Q: What does DFT-r2SCAN give for HfLiRbS$_{3}$ (Cmcm) (remark: without LO-TO splitting)?
A: The highest zone-center phonon frequency is 518 cm-1.

Q: What does HSE06 + spin-orbit coupling give for BeZnSn2As4 (I-4)?
A: The undoped conductivity over relaxation time (600 K) is 7.2e-05 ×10¹⁸ per Ω m s and the undoped conductivity over relaxation time (900 K) is 0.0058 ×10¹⁸ per Ω m s.

Task: estimate the r2SCAN+rVV10 result for SnY$_{2}$Se$_{4}$ (C2/m).
Answer: rms displacement along one axis at 298 K (Y) 0.109 Å, rms displacement along one axis at 298 K (Sn) 0.142 Å and rms displacement along one axis at 298 K (Se) 0.108 Å

Q: What does HSE06 + spin-orbit coupling give for electrons in gamma-MoC (P$\bar{6}$m2)?
A: The Seebeck coefficient at 300 K (doping 1e+18 per cm³) is 7 μV/K, the Seebeck coefficient at 300 K (doping 1e+19 per cm³) is 7 μV/K, the Seebeck coefficient at 300 K (doping 1e+20 per cm³) is 7 μV/K and the Seebeck coefficient at 300 K (doping 1e+21 per cm³) is 6 μV/K.

Task: estimate the DFT-r2SCAN result for SrBi2O6 (P63/mcm) (at 600 K).
Answer: median free path (heat carriers) 21 nm, median speed (heat carriers) 2.2 km/s and median lifetime (heat carriers) 7.8 ps

Task: estimate the DFT-r2SCAN result for Cr$_{2}$GaKO$_{8}$ (C2/m).
Answer: mean phonon frequency (K) 106 cm-1, mean phonon frequency (Ga) 217 cm-1, mean phonon frequency (Cr) 455 cm-1 and mean phonon frequency (O) 450 cm-1

Q: What does DFT-r2SCAN give for BiTlCs$_{2}$F$_{6}$ (Fm$\bar{3}$m) (remark: has imaginary modes)?
A: The most imaginary phonon frequency is -71 cm-1 and the highest phonon frequency is 457 cm-1.

Task: estimate the r2SCAN+rVV10 result for SnCdAg$_{2}$Te$_{4}$ (I$\bar{4}$2m).
Answer: rms displacement along one axis at 0 K (Ag) 0.056 Å, rms displacement along one axis at 0 K (Cd) 0.050 Å, rms displacement along one axis at 0 K (Sn) 0.042 Å and rms displacement along one axis at 0 K (Te) 0.044 Å